Simulation summary

Compound & Case & Method & Remark & Result \\
\hline
Y-doped zinc-blende Zn$_{0.67}$Mg$_{0.33}$O (4.17% of cation sites) with 2.08% compensating cation vacancies & σ = 0, single SQS configuration, Zn$_{29}$Mg$_{16}$Y$_{2}$O$_{48}$ & r2SCAN+rVV10 & - & average effective coordination number of Zn 4.0; average bond distance of Zn to its bonded neighbors 1.972 angstrom; average effective coordination number of Mg 4.0; average bond distance of Mg to its bonded neighbors 1.960 angstrom; average effective coordination number of Y 4.3; average bond distance of Y to its bonded neighbors 2.179 angstrom \\
S substituting for Si at the (113) twin boundary in C54 TiSi$_{2}$ & areal solute density 2.79 atoms/nm², lattice parameters ordered a < b < c & LAK + Landauer transport & the same calculation in r2SCAN missed its lab check on pure metals' clean boundaries; the solute changed the boundary's structure; may not be converged & solute contribution to the specific grain boundary resistance 0.47 fΩ m²; AR 2.14 fΩ m²; 1 − T̄ (T̄ = mean electron transmission probability) 56.3 %; area-normalised Landauer conductance, G/A 0.2637 ×10¹⁵ S/m² \\
CH$_{3}$N adsorbed on the W (110) facet & - & optB88-vdW//rev-vdW-DF2 & the same calculation in rev-vdW-DF2 missed its lab check & ΔE$_{form}$ with CH$_{4}$, NH$_{3}$ and H$_{2}$ gases as the energy reference -0.86 eV \\
the gas-phase protolysis Zn(C2H5)2 + HCl → Zn(C2H5)Cl + C2H6 & - & ωB97X-D3(BJ) & - & length of the reacting Zn–C bond in the first reactant 1.96 angstrom; Zn–C Mayer bond order in the first reactant (reacting bond) 0.97; Hirshfeld atomic charge on zinc in reactant 1 0.48 e; d(H–Cl) of the reacting bond in the second reactant 1.28 angstrom; Mayer bond order in reactant 2 of the H–Cl bond involved in the reaction 0.99 \\
pseudomorphic Fe on Re(0001) & - & r2SCAN+rVV10 & this method missed its lab check on wetting & incremental formation energy per atom of layer 1 vs. unstrained bulk metal (negative values indicate wetting) 0.16 eV; differential formation energy per atom of monolayer 2 (reference: unstrained bulk metal) -0.02 eV; differential formation energy per atom of monolayer 3 (reference: unstrained bulk metal) 0.19 eV; first-monolayer wetting energy per unit area relative to the bulk metal (negative = wetting) 0.39 J/m²; −E$_{ads}$ per atom for the first monolayer, relative to free atoms (positive = bound) 4.72 eV; E$_{buried}$ − E$_{overlayer}$ per film atom, for the first monolayer under the top substrate layer 0.40 eV \\
amorphous SiO$_{2}$ with a surface OH density of 4.1 nm⁻² & I atom (bonded to Hf; I-Hf 2.82 Å; one of 2 alike) of intact adsorbed HfI4, θ = 0.69 nm⁻² & PBEsol ΔSCF on r2SCAN+rVV10 geometries & its lab check passed, but had no case like this; one small patch, and a learned potential made the glass; the surface is metastable, as it has a lower form & I 3d5/2 core ionization energy (relative to the vacuum level of the surface with no adsorbate, calibrated using one experimental peak) 624.21 eV \\
reaction Mo(CH2CHCH2)Cp(CO)2* → Mo(cyclo[CCHCHCHCH])(CH2CHCH2)(CO)2* + H* on Mo(110) precovered with 1.7 CH2CHCH2 per nm² & in-plane cell area 1.75 nm² & harmonic transition-state theory on RPBE//rev-vdW-DF2 & may be too fast, as any rise to the separated fragments isn't counted & log10 γ (reaction probability per gas-phase collision with the surface, no blocking by the layer, 300 °C) -3.0 \\
acetylacetone (enol) adsorbed on Si(100)-(2×1), with one Cl on each dimer atom & coverage 0.85 per nm², intact & r2SCAN+rVV10 & - & net atoms-in-molecules (Bader) charge on the adsorbate 0.01 e; shift in the local vacuum level above the surface upon adsorption -0.15 eV \\